We ran GFN1-xTB (tight binding) on rhombohedral IrCo3Si4 [R3] and found that its bulk elastic modulus is 171 GPa.
When trigonal TiSiC2 [P3m1] is calculated with GGA-PBEsol, the bulk elastic modulus is 192 GPa.